## MgAl2Se4 in I-4
r²SCAN and r²SCAN+rVV10 results
remark: signs depend on the cell's orientation
r41^ion: -0.03 pm/V
r63^ion: 0.23 pm/V
r13^ion: -0.02 pm/V
r51^ion: -0.13 pm/V

## Cu2BeGeS4 in I-42m
r2SCAN meta-GGA results
remark: signs depend on the cell's orientation
r41^ion: -0.31 pm/V
r63^ion: 0.03 pm/V

## Tl2MoO4 in C2
r2SCAN meta-GGA results
remark: signs depend on the cell's orientation
r61^ion: -2.19 pm/V
r22^ion: 1.26 pm/V
r32^ion: 0.78 pm/V
r43^ion: -1.38 pm/V
r12^ion: -0.10 pm/V
r63^ion: -0.71 pm/V

## K2TiSi3O9 in R3
r2SCAN meta-GGA results
remark: signs depend on the cell's orientation
r11^ion: -1.28 pm/V
r33^ion: 0.74 pm/V
r41^ion: -0.86 pm/V
r13^ion: -0.06 pm/V
r51^ion: 0.09 pm/V
r22^ion: 0.19 pm/V

## Ca4SbPO in I4mm
r2SCAN meta-GGA results
remark: signs depend on the cell's orientation
r13^ion: 1.36 pm/V
r33^ion: -0.03 pm/V
r51^ion: 0.00 pm/V

## ordered Cd0.2Zn0.8S in P3m1
r2SCAN meta-GGA results
remark: signs depend on the cell's orientation
r33^ion: -0.48 pm/V
r51^ion: 0.39 pm/V
r13^ion: 0.28 pm/V
r22^ion: -0.06 pm/V

## La2Be2GeO7 in P-421m
r2SCAN meta-GGA results
remark: signs depend on the cell's orientation
r41^ion: -0.18 pm/V
r63^ion: -0.11 pm/V

## Te2Se in R3m
r²SCAN and r²SCAN+rVV10 results
remark: signs depend on the cell's orientation
r22^ion: -9.50 pm/V
r33^ion: -3.51 pm/V
r51^ion: 3.39 pm/V
r13^ion: -0.48 pm/V

## Sr2LaF7 in P3m1
r2SCAN meta-GGA results
remark: signs depend on the cell's orientation
r22^ion: -1.19 pm/V
r33^ion: -0.56 pm/V
r13^ion: -0.24 pm/V
r51^ion: 0.06 pm/V

## metanatrolite (Na2Al2Si3O10) in C2
r2SCAN meta-GGA results
remark: signs depend on the cell's orientation
r12^ion: -0.42 pm/V
r52^ion: 0.20 pm/V
r61^ion: -0.14 pm/V
r41^ion: 0.06 pm/V
r43^ion: 0.05 pm/V
r63^ion: 0.01 pm/V

## La2Mo2O9 in P1
r2SCAN meta-GGA results
remark: signs depend on the cell's orientation
r11^ion: -6.32 pm/V
r43^ion: -2.85 pm/V
r31^ion: -2.38 pm/V
r13^ion: 1.81 pm/V
r22^ion: -1.65 pm/V
r42^ion: 1.58 pm/V

## Ga7Te10 in R32
r²SCAN and r²SCAN+rVV10 results
remark: signs depend on the cell's orientation
r11^ion: 0.23 pm/V
r41^ion: 0.29 pm/V

## SrLaAl3O7 in Cmm2
r2SCAN meta-GGA results
remark: signs depend on the cell's orientation
r51^ion: -0.28 pm/V
r23^ion: 0.16 pm/V
r33^ion: 0.15 pm/V
r42^ion: 0.00 pm/V
r13^ion: 0.10 pm/V

## SrGa2O4 in P21
r2SCAN meta-GGA results
remark: signs depend on the cell's orientation
r32^ion: -1.02 pm/V
r22^ion: -0.99 pm/V
r12^ion: -0.76 pm/V
r52^ion: 0.69 pm/V
r43^ion: -0.43 pm/V
r61^ion: 0.46 pm/V

## Cu2ZnSiSe3S in Cm
r2SCAN meta-GGA results
remark: signs depend on the cell's orientation
r42^ion: -0.33 pm/V
r23^ion: -0.03 pm/V
r51^ion: 0.44 pm/V
r13^ion: 0.16 pm/V
r33^ion: 0.02 pm/V
r11^ion: 0.07 pm/V

## CuAu-ordered GaAlAs2 in P-4m2
r2SCAN meta-GGA results
remark: signs depend on the cell's orientation
r13^ion: -0.69 pm/V
r51^ion: -0.75 pm/V

## Na3La2(BO3)3 in Amm2
r2SCAN meta-GGA results
remark: signs depend on the cell's orientation
r33^ion: -1.73 pm/V
r51^ion: 1.18 pm/V
r13^ion: 0.89 pm/V
r23^ion: 0.94 pm/V
r42^ion: 0.08 pm/V

## BaSn3O4 in P-62c
r2SCAN meta-GGA results
remark: signs depend on the cell's orientation
r11^ion: -2.47 pm/V

## C3H4AgN3 in Pna21
r²SCAN and r²SCAN+rVV10 results
remark: signs depend on the cell's orientation
r51^ion: 0.36 pm/V
r13^ion: 0.39 pm/V
r42^ion: -0.49 pm/V
r23^ion: -0.25 pm/V
r33^ion: 0.43 pm/V

## HfAuAl in F-43m
r2SCAN meta-GGA results
remark: signs depend on the cell's orientation
r41^ion: -0.29 pm/V

## Ca4P2Te in I-42d
r²SCAN and r²SCAN+rVV10 results
remark: signs depend on the cell's orientation
r41^ion: -0.97 pm/V
r63^ion: -0.80 pm/V

## CdBeSe2 in Pmn21
r2SCAN meta-GGA results
remark: signs depend on the cell's orientation
r23^ion: -0.26 pm/V
r42^ion: -0.04 pm/V
r51^ion: 0.17 pm/V
r13^ion: -0.13 pm/V
r33^ion: -0.20 pm/V

## ordered Cd0.5Zn0.5Se in R3m
r²SCAN and r²SCAN+rVV10 results
remark: signs depend on the cell's orientation
r33^ion: -0.37 pm/V
r22^ion: 0.49 pm/V
r51^ion: 0.41 pm/V
r13^ion: 0.11 pm/V

## BaAg2ZrS4 in I222
r²SCAN and r²SCAN+rVV10 results
remark: signs depend on the cell's orientation
r52^ion: 4.33 pm/V
r63^ion: 2.96 pm/V
r41^ion: 2.75 pm/V

## CaLaGa3OS6 in P21
r2SCAN meta-GGA results
remark: signs depend on the cell's orientation
r41^ion: -0.38 pm/V
r63^ion: -0.27 pm/V
r52^ion: -0.27 pm/V
r32^ion: -0.69 pm/V
r22^ion: -0.43 pm/V
r12^ion: -0.30 pm/V

## K4BaSi3O9 in Ama2
r2SCAN meta-GGA results
remark: signs depend on the cell's orientation
r33^ion: 0.67 pm/V
r13^ion: -0.48 pm/V
r23^ion: -0.52 pm/V
r51^ion: -0.32 pm/V
r42^ion: -0.36 pm/V

## Mo3Se4S2 in P3m1
r²SCAN and r²SCAN+rVV10 results
remark: signs depend on the cell's orientation
r33^ion: 0.04 pm/V
r51^ion: -0.04 pm/V
r22^ion: 0.04 pm/V
r13^ion: 0.00 pm/V

## Na3Ca3InP4 in P63mc
r2SCAN meta-GGA results
remark: signs depend on the cell's orientation
r13^ion: 1.90 pm/V
r51^ion: 1.06 pm/V
r33^ion: -0.57 pm/V

## Bi12TiO20 in I23
r2SCAN meta-GGA results
remark: signs depend on the cell's orientation
r41^ion: 4.10 pm/V

## IrNb3(PO4)6 in R3
r2SCAN meta-GGA results
remark: signs depend on the cell's orientation
r33^ion: 3.75 pm/V
r22^ion: -0.87 pm/V
r51^ion: -0.49 pm/V
r13^ion: 0.20 pm/V
r11^ion: 0.18 pm/V
r41^ion: 0.64 pm/V

## langasite-type Ca3Ga3NbSi2O14
r2SCAN meta-GGA results
remark: signs depend on the cell's orientation
r11^ion: 0.43 pm/V
r41^ion: -0.18 pm/V

## Ba2GeS5 in Cm
r²SCAN and r²SCAN+rVV10 results
remark: signs depend on the cell's orientation
r33^ion: 3.99 pm/V
r62^ion: 1.87 pm/V
r21^ion: 1.03 pm/V
r11^ion: 2.18 pm/V
r13^ion: -1.36 pm/V
r23^ion: -0.59 pm/V